{"formula": "amorphous InGaZnO4", "case": "O atom (bonded to 1 Ga and 3 Zn; 3.91 Å from the defect) at an O vacancy (charge +2; the missing O was bonded to 2 In and 2 Zn; nearest metals Zn at 2.1 Å, In at 2.3 Å, In at 2.4 Å, Zn at 2.6 Å and Ga at 3.2 Å)", "xc": "r2SCAN", "remark": "such values missed their lab check; a learned potential made the glass", "¹⁷O quadrupole coupling constant (C_Q) [MHz]": -3.12, "electric field gradient asymmetry parameter": 0.47}